Calculated properties

Task: estimate the DFT-r2SCAN result for interfacial S in the Ir(111)/Ta-TaN(0001) coincidence interface (Ta-terminated TaN, WC structure type) (one solute atom per 1.02 nm², matched at 16:13 surface cells, rotated by 13.9°, TaN strained by 2.7% and 2.7%) (remark: not checked against measurements; an idealized interface, with no sites tried inside the TaN).
Answer: lowest segregation energy, referenced to a substitutional site in bulk Ir (negative values favour segregation) -1.31 eV

Task: estimate the DFT-r2SCAN result for Sn segregant at the N-terminated Ir(111)/TiN(111) coincidence interface (substituting on the most compressed Ir site, one solute atom per 1.02 nm², matched at 16:13 surface cells, rotated by 13.9°, TiN strained by 0.8% and 0.8%) (remark: not checked against measurements; an idealized interface, with no sites tried inside the TiN).
Answer: segregation energy from substitutional solution in bulk iridium (negative when the solute is bound) -0.51 eV

Task: estimate the DFT-r2SCAN result for zinc impurity at the CSL Σ5 (310)[001] symmetric tilt boundary in fcc iridium (substituting on the most open Ir site, one solute atom per 0.94 nm²) (remark: this method missed its lab check).
Answer: segregation energy from substitutional solution in bulk iridium (negative when the solute is bound) -0.31 eV

Task: estimate the DFT-PBEsol result for interfacial Ag in the Ir(111)/Si3N4(0001) coincidence interface (beta polymorph of Si3N4) (one solute atom per 1.60 nm², matched at 25:3 surface cells, rotated by 30°, Si3N4 strained by 3.2% and 3.2%) (remark: not checked against measurements; an idealized interface, with no sites tried inside the Si3N4).
Answer: lowest segregation energy, referenced to a substitutional site in bulk Ir (negative values favour segregation) -1.39 eV